Calculated properties

PdDy2Tb(110) (#62)
functional: r²SCAN
WF: 3.38 eV

OsNbB(130) (#55)
functional: r²SCAN
WF: 4.93 eV